Computed values

Compound  Space group  Case  Method  Remark  Result
Ca2SnS4  Pbam  (100) surface, 10.6 Å film  hybrid DFT (HSE06)  -  calculated direct band gap 1.821 eV
Cu2 La1 Mg1 Si2  C2/m  V_La (q = 0) defect, 24-atom cell  hybrid DFT (HSE06)  -  electronic density of states near the Fermi level (within about 0.4 eV) 0.299 states/eV per atom
Al3 Cu2 Hf2 Ni1 Sc1  Amm2  (010) face, 22.3 Å film  DFT (PBEsol)  -  E_vac − EF 3.69 eV
Chevrel-phase Mo₃S₄  -  In_Mo defect, 1 in 12  BLYP  doubtful: it includes the strain energy of another functional's geometry  substitution energy 2.16 eV
Pt3 Se4 Te2  R3  As_Te defect (site 2 of 2), 1 in 8  DFT (LDA)  doubtful: it includes the strain energy of another functional's geometry  substitution energy 0.04 eV
Ag1 Pd1  P6̄m2  (112̄0) face, 7.0 Å film  DFT (r2SCAN)  -  electronic density of states near the Fermi level (within about 0.2 eV) 0.512 states/eV per atom
CdI2-type hafnium(IV) telluride  -  Fe_Hf defect, 1 in 9  DFT (PBEsol)  doubtful: the run may have ended in a false, metastable or unconverged electronic or spin state  electronic density of states near the Fermi level (within about 0.4 eV) 0.436 states/eV per atom; net spin magnetic moment per cell 0.000 μB; largest on-site spin moment 0.000 μB
YZnGa2  P4/mmm  La substituting for Y, 1 in 8  DFT (PBEsol)  -  substitution energy 0.69 eV
BeGeN2  Pna21  -  DFT (PBEsol)  -  V/N 9.2 A^3/atom
dipotassium hexafluoronickelate  Fm3̄m  (110) face, 11.4 Å film  HISS  -  calculated bandgap 5.33 eV
Al6 Co2 Ni3 Pt1  P2/m  (100) face, 18.3 Å film  DFT (r2SCAN)  -  E_vac − EF 4.75 eV
ScHf2Rh4Zn  R-3m  -  hybrid DFT (HSE06)  -  calculated bandgap 0.00 eV